When oxygen vacancy near the a-Y$_{2}$O$_{3}$/a-SiO$_{2}$ interface (5.6 Å from interface 1 in a-SiO$_{2}$, coordinated by 2 Si) is calculated with HISS (remark: one site in one model; includes a wider rearrangement of the stack; an unsure charge correction; the same calculation in HSE06 missed its lab check), the transition level above valence band of amorphous Y2O3 (+2/0) is 2.10 eV.